Simulation summary

Crystal  Space group  Functional  EPC constant λ at a p-type doping level of 0.1 holes/atom (r2SCAN)  Allen–Dynes log-average phonon frequency (0.1 holes/atom, r2SCAN) [meV]  r2SCAN superconducting transition temperature from anisotropic theory with 0.1 holes per atom [K]  SC transition temperature (r2SCAN, hole-doped, 0.1 h⁺/atom) [K]
wurtz-stannite HgCu2SiS4  -  r²SCAN  0.29  14.0  0.0  0.0
CdI2-type GeS2  -  r²SCAN  0.83  9.9  5.5  5.3
wurtzite-stannite ZnCu2SiSe4  -  r²SCAN  0.22  11.5  0.0  0.0
SnAg2TeSe2  Cmc21, no. 36  r²SCAN  0.33  6.0  0.0  0.0
MgCuAgSiTe4  I-4, no. 82  r²SCAN  0.48  7.6  0.8  0.7
BeMgTe2  I-42d, no. 122  r²SCAN  0.64  11.8  2.9  2.9
chalcopyrite ZnSiP2  I-42d  r²SCAN  0.45  22.2  1.8  1.7
In2CuPS2  I-4m2, no. 119  r²SCAN  0.16  12.4  0.0  0.0
CdSiP2 chalcopyrite  -  r²SCAN  0.48  18.6  2.0  1.7
ordered Mg0.75Cd0.25Se  P-43m, no. 215  r²SCAN  0.54  5.6  0.8  0.8
ZnHg2Te3  Cc, no. 9  r²SCAN  0.24  5.8  0.0  0.0
Mg2In2Se5  P-3m1  r²SCAN  0.97  5.6  4.2  4.0
Ga4GeSb2Te  I-42m  r²SCAN  0.38  13.0  0.4  0.4
BeCu2SiTe4  I-4, no. 82  r²SCAN  0.29  12.3  0.0  0.0
In2SnSe  I-42d  r²SCAN  1.42  5.1  7.0  6.8
stannite HgCu2GeS4  -  r²SCAN  0.25  13.7  0.0  0.0